Simulation summary

Task: estimate the RPBE result for H diffusion along the (11-24)[1-100] symmetric tilt grain boundary in hcp Ru (remark: the same calculation in r2SCAN missed its lab check).
Answer: Arrhenius activation energy for diffusion along [1-100], including any point-defect formation term 0.70 eV, Arrhenius activation energy for diffusion along [22-4-3], including any point-defect formation term 0.62 eV, activation energy in the easiest direction minus the bulk value 0.13 eV and minimum Qgb plus segregation energy, relative to lattice diffusion -0.23 eV

Q: What does r²SCAN give for the recoil ejection of ZnCl from the surface of amorphous InGaZnO4 slab, bare before 7.7 HCl per nm² were added (kick away from the surface along its normal, on ZnCl as a whole incl. bridging ligands, 1 Zn-O, 2 Zn-Cl and 1 Cl-Zn anchoring bonds, Zn 0.91 Å below the topmost atom, 1.16 nm² cell, 0 K) (remark: a learned potential made the glass)?
A: The mean Bader charge on the bonded Cl neighbors before the kick is -0.60 e, the mean Bader charge on the bonded O neighbors before the kick is -1.28 e and the mean Bader charge on the bonded Zn neighbors before the kick is 1.21 e.

Task: estimate the optB88-vdW//rev-vdW-DF2 result for cleavage of one Al–N(CH3)2 bond in adsorbed Al(N(CH3)2)3 to give Al(N(CH3)2)2* + N(CH3)2* on the mixed-terminated (Al/Ni) NiAl(110) slab precovered by 6.1 Cl atoms per nm² (surface cell area 1.64 nm²) (remark: the same calculation in rev-vdW-DF2 missed its lab check on clean surfaces' barriers; the layer rearranges into a higher form than its reference, and a lower one may exist; the search may have missed a lower arrangement of the layer).
Answer: intrinsic activation energy of the surface step, from the adsorbed reactant 0.87 eV, energy of the activated complex relative to the reactant in the gas phase -1.70 eV and ETS(covered) − ETS(clean), both relative to the gas phase 0.28 eV

Q: What does B3LYP-D4/C-PCM give for the first transition state in the aqueous cleavage of the Si-C bond of Si(OH)3-CH3 (a cluster model of a low-k organosilicate) by OH⁻ (6 further explicit waters, etchant at 1 mol/L, associative path; at this point: Si-O forms and H transfer)?
A: The length of the Si–C bond to the leaving group is 1.860 Å, the imaginary-mode frequency νi (magnitude) is 203 1/cm, the Si-O distance (forming bond) is 2.363 Å and the angle between the incoming and leaving groups at the reaction center is 85 deg.

Q: What does r²SCAN+rVV10 with PBEsol's Born charges and ε∞ give for rock-salt-structured MgO with 4 B-for-Mg substitutions and 2 Mg vacancies among 16 formula units (T = 0 K, single domain, strain fixed at the zero-stress geometry, most favorable configuration found, SG Cm, pseudocubic a ≤ b ≤ c) (remark: not checked against measurements; the rock-salt cell is partly reconstructed; r2SCAN+rVV10 misses the rise in permittivity seen in real (Be,Mg)O films)?
A: The effective k value along c over ±1 MV/cm is 7.61, the ΔPc at 1 MV/cm is 0.59 μC cm⁻² and the charged energy density for a c-axis field of 1 MV/cm is 0.29 J/cm³.

Q: What does r²SCAN ΔSCF on r²SCAN+rVV10 geometries give for a surface Co atom (bonded to 9 Co, and to Cl of the adsorbate; 0.1 Å above the adsorbate-free surface's top heavy atom; one of 3 alike) beside the adsorbed product of the step MoO2Cl2 → MoO2Cl* + Cl* on bare Co(0001) (coverage 1.19 per nm²) (remark: its lab check passed, but had no case like this; the product may have lower forms; about the mean of a spin-split line)?
A: The Co 2p3/2 binding energy shift relative to the substrate peak is -0.15 eV, the initial-state component of the Co 2p3/2 binding energy shift with respect to the substrate line is -0.18 eV and the final-state component of the Co 2p3/2 CLS (referenced to the substrate line) is 0.03 eV.

Task: estimate the r²SCAN ΔSCF on r²SCAN+rVV10 geometries result for a Si atom (bonded to 3 H and N, and to O of the surface) of intact adsorbed SiH3(NiPr2) on bare (-111) surface of monoclinic ZrO2 (adsorbate coverage of 0.75 per nm²) (remark: not checked against measurements).
Answer: Si 2p3/2 binding energy shift relative to Si bonded to 3 H and N in gas-phase SiH3(NiPr2) -0.54 eV, initial-state part of the Si 2p3/2 binding-energy shift relative to Si bonded to 3 H and N in gas-phase SiH3(NiPr2) 1.01 eV and Si 2p3/2 core-level shift, final-state (screening) term, referenced to Si bound to 3 H and N in gaseous SiH3(NiPr2) -1.55 eV

Task: estimate the transition-state theory on ωB97M-V//r²SCAN+rVV10 result for the reaction O-WF5* + BH3 → O-WHF4* + BH2F (ligand swap with a co-reactant; following O-H* + WF6 → O-WF5* + HF; the grafted W is bonded to one O of the surface) on hydroxylated α-cristobalite SiO2(101) with 4.9 single silanols per nm² (1.63 nm² surface cell) (remark: not checked against measurements; a higher saddle may lie on the way; a lower path may exist; the products lie above the transition state; this method's largest rise lies between other states).
Answer: log10 of the rate constant in s⁻¹ from the adsorbed state at 300 °C 6.0 and log10 of the rate constant in s⁻¹ from the adsorbed state at 400 °C 6.9

Task: estimate the r²SCAN result for the (10-10) surface plane of hexagonal ZnS (zinc(II) sulfide) (P6_3mc) (wurtzite phase, slab thickness 19.8 Å, optimized in a 1×1 cell, interplanar distance 2.20 Å at the cut, each surface terminated by Zn and S, Zn site at a depth of 1.13 Å from the outermost atom).
Answer: atomic displacement along the outward surface normal from the bulk-truncated position 0.10 Å, magnitude of the lateral shift from the unrelaxed bulk position 0.05 Å, q_Bader 0.94 e and minimum Zn-S distance 2.304 Å

Q: What does HSE06 ΔSCF on r²SCAN+rVV10 geometries give for a Cl atom (bonded to Ti; Cl-Ti 2.20 Å) of intact adsorbed TiCl4 on amorphous HfO2 bearing 6.7 fluorine atoms per square nanometer (adsorbate coverage of 0.84 per nm²) (remark: its lab check passed, but had no case like this; one small patch, and a learned potential made the glass; the surface is metastable, as it has a lower form; a bond of the surface opens)?
A: The Cl 2p3/2 binding energy (referenced to the vacuum level of the adsorbate-free surface, calibrated to one measured line) is 203.74 eV.

Task: estimate the r²SCAN+rVV10//rev-vdW-DF2 result for Ru(cyclo[CH2CHCHCHCHCH]) adsorbed on Al/Ru-terminated RuAl(110) (remark: the same calculation in rev-vdW-DF2 missed its lab check; an adsorbate's ring lies on the surface, and has nearly left its metal; the slab's lower magnetic state isn't used).
Answer: formation energy relative to Ru(s), CH4(g) and H2(g) 6.39 eV

Task: estimate the RPBE on r²SCAN+rVV10 geometries result for a shorted capacitor of polar (Pca21) Hf0.5Zr0.5O2 (001) between W(110) electrodes (8 cation planes thick, ordered alloy, bcc W strained to fit the film, abrupt single-domain model, polarization counted from cubic fluorite, with Zr in place of all the outermost cations at its top interface, at the top electrode) (remark: the same calculation in r2SCAN+rVV10 missed its lab check; includes any change in the interface's bonding).
Answer: ΔΦB for electrons (P away from electrode − P toward electrode) -0.49 eV